Simulation summary

Calculations on Al1 H6 Li1 Mg1 (space group #150) (600 K) with r2SCAN yield a lattice thermal conductivity of 4.9 W/(m K), an isotopically pure lattice thermal conductivity of 4.9 W/(m K), a lattice thermal conductivity in 100 nm grains of 3.9 W/(m K), a lattice thermal diffusivity of 1.5 mm²/s, an isochoric heat capacity of 3.34 MJ/(m³ K) and a heat capacity weighted anharmonic linewidth percent of frequency of 4.9.